## low-cristobalite SiO₂(101) (single-silanol coverage: 4.9 nm⁻²), band of the Si-O stretch of OH bonded to Si (mixed with the motion of the slab's own bonds; the higher in wavenumber of 2 such; one mode per cell) at the reacting site after the step Hf-O-H* + ZrCl4 → Hf-O-ZrCl3* + HCl (earlier: HfCl4 binds at O-H and loses Cl as HCl, then H2O replaces the grafted group's Cl with OH, releasing HCl (three times)), 1.6 nm² cell
rev-vdW-DF2 results
remark: the product may have lower forms
mean length of the stretching bonds: 1.629 Å

## Si(100)-(2×1) with coadsorbed NH₂ and H (one pair per dimer, all NH₂ along one edge of the dimer row), band of the N-H stretch of weakly hydrogen-bonded NH bonded to Mo and Si (one mode per cell) at the reacting site after the step N-H* + MoO2Cl2 → N-MoO2Cl* + HCl, 1.2 nm² cell
rev-vdW-DF2 results
remark: the product may have lower forms
mean length of the stretching bonds: 1.048 Å

## OH-terminated α-Al₂O₃(0001) with 15.3 bridging OH nm⁻², band of the Mo-O stretch of O bonded to Al and Mo (one mode per cell) at the reacting site after the step O-H* + MoF6 → O-MoF5* + HF, 1.4 nm² cell
r2SCAN+rVV10 results
remark: the product may have lower forms
mean length of the stretching bonds: 1.759 Å
Cartesian force constant between the bond's two atoms (along the bond): 31.9 eV/Å²
share of the named motion in the band: 76 %

## NH₂/NH-terminated β-Si₃N₄(0001) (6.0 NH₂ nm⁻², 6.0 NH nm⁻²), band of the Si-N stretch of NH2 bonded to Si (mixed with the motion of the slab's own bonds; one mode per cell) at the reacting site before the step N-H* + SiMe3Cl → N-SiMe2Cl* + CH4, 1.5 nm² cell
r2SCAN+rVV10 results
mean length of the stretching bonds: 1.728 Å
Cartesian force constant between the bond's two atoms (along the bond): 20.2 eV/Å²
share of the named motion in the band: 69 %